Calculated properties

Formula; Space group; Case; Functional; Remark; Average electron effective mass [m_0]
Ge2O6Ti; C2; biaxially strained by -3% in the (010) plane, cell otherwise fixed; PBE; -; 1.23
PtS4Sn; P2/m; -; LDA; -; 0.46
GeSi3O8; Cmmm; +0.8% biaxial strain in the (001) plane; LDA; -; 0.48
HfN4SnZn2; Pc; under an applied pressure of 8 GPa; PBE; -; 0.22
Al2GaInO6; R3; uniaxially strained by +1.5% along [11-20]; PBEsol; -; 0.30
Ge5Si4Sn; I-4; uniaxially strained by -0.5% along [001]; GFN1-xTB (tight binding); -; 0.32
Cd3Mg3S5Se; P3m1; at the lattice parameters of Mg3Zn3S5Se; PBEsol; -; 0.20
STeZn2; P-4m2; (110) plane strained biaxially by -1.5%; rev-vdW-DF2; -; 0.10
GeO8SiSn2; I-4; -; PBEsol; -; 0.21
BaHf2O6Sr; P4/mmm; -; rev-vdW-DF2; -; 0.46
AuNaTe4; P2/c; -; mBJ; doubtful; 0.42
O6Si2Sn; C2; biaxially strained by +1.6% in the (001) plane, cell otherwise fixed; PBEsol; -; 0.58